Crystal; Symmetry; System; Functional; Remark; Result
Bi4GeS8; F-43m; -; DFT-r2SCAN; -; bulk modulus 38 GPa
(10-11) Bi5OPb15Tl7 surface; R3m, no. 160; -; DFT-r2SCAN; on the O side of (10−11), O next to Pb, H to O; "r2SCAN H2O* dissociation barrier 0.25 eV; r2SCAN TS energy for H2O dissociation relative to the gas-phase molecule and clean surface -0.1 eV; final-state energy for H2O dissociation onto adjacent sites (r2SCAN) -0.29 eV"
BiO(HCO3); C2/m; -; r2SCAN+rVV10; -; calculated E_gap 3.65 eV
(310) N3ScTi5 surface; Pmn2_1, no. 31; -; DFT-r2SCAN; -; E_vac − EF 2.93 eV
RuS13SrTh13; Cmcm, no. 63; -; r2SCAN+rVV10; -; cell volume per atom 23.4 Å^3/atom
GaPt5Ti; P4/mmm, no. 123; neutral vacancy on the platinum sublattice (V_Pt); r2SCAN with the RPA's correction; -; Pt vacancy formation energy with RPA correction 1.72 eV
Ag2BeSiSe2S2; Pc; -; DFT-HSE06; -; calculated smallest valence-to-conduction band separation at the same k-point 3.08 eV
K2WS4; Pnma; -; HSE06+D3; -; cell volume per atom 26.5 Å^3/atom